Calculated properties

[r2SCAN+rVV10] CsCuPRb [P2₁/m]: P 3p orbital occupancy per atom = 4.7, occupied P 3p band center relative to the valence band maximum = -1.79 eV
[DFT (r2SCAN)] CrNdOS₂ [C2/m] (remark: 4f levels left out): E_above_hull = 0.0 meV per atom, calculated density = 5.44 g/cm³, μ_net without 4f moments = 3 μB per formula unit
[DFT (r2SCAN)] MgNSc₂ [P6₃/mmc]: logarithmic volume derivative of the magnetic moment = 0.16, bulk modulus −V(∂P/∂V) = 78.3 GPa
[r2SCAN + SOC] Sr3N2 [R-3c]: magnitude of the valence-band spin splitting = 0.00 meV, valence-band spin-splitting coefficient α = 0.00 eV Å, conduction-band spin splitting = 0.00 meV, spin-splitting coefficient α for conduction electrons = 0.00 eV Å
[DFT (r2SCAN)] O₅SZn₂ [C2/m]: effective electron mass in the b direction = 0.39 m0, effective electron mass at 10° to the a* axis = 0.43 m0, m_e* at 10° from c = 0.51 m0
[DFT (r2SCAN)] Ag₃Hf₃S₈ [R3̄m]: ΔH_f = -1.17 eV per atom
[DFT (r2SCAN)] CoFe₂ [P4/mmm]: resistivity × MFP, worst axis = 12.0 ×10⁻¹⁶ Ω m², spin polarization of the current = 81 %
[DFT (r2SCAN)] SnGeF6 [C2/m]: energy separation ΔE to the next valence band = 1.84 eV
[DFT (r2SCAN)] Ag₃CaSr [Cmcm]: imaginary dielectric function ε_2 (interband only) at 0.5 eV = 49, imaginary dielectric function ε_2 (interband only) at 0.75 eV = 24, imaginary dielectric function ε_2 (interband only) at 1 eV = 22, imaginary dielectric function ε_2 (interband only) at 1.25 eV = 23, imaginary dielectric function ε_2 (interband only) at 1.5 eV = 17, imaginary dielectric function ε_2 (interband only) at 2 eV = 9.6
[DFT (r2SCAN)] semi-Heusler CuMnSb: real part of the dielectric function at 633 nm = 11, ε_2 at 633 nm = 19
[DFT (r2SCAN)] Cu₆Sc₂Zn [P3̄m1]: resistivity × MFP, worst axis = 13.0 ×10⁻¹⁶ Ω m²
[DFT (r2SCAN)] AcAuZn [P6₃/mmc]: ħω_p = 4.42 eV, √⟨v_F²⟩ = 5.16 ×10⁵ m/s, figure of merit ρ_0λ = 14.9 ×10⁻¹⁶ Ω m², minimum plasma energy ħω_p = 4.16 eV, plasma frequency along the direction where it is highest = 4.55 eV, ρλ product along the best axis = 14.0 ×10⁻¹⁶ Ω m²